{"compound": "Ir/Cu(100) (single adatom, 3% biaxial compression)", "method": "transition-state theory on PBEsol with r2SCAN+rVV10's prefactor", "remark": "not checked against measurements", "rate constant k_hop(25 °C) per path, easiest direction [s⁻¹]": 2.6e-06, "rate constant k_hop(100 °C) per path, easiest direction [s⁻¹]": 0.011, "rate constant k_hop(250 °C) per path, easiest direction [s⁻¹]": 150, "rate constant k_hop(400 °C) per path, easiest direction [s⁻¹]": 30000}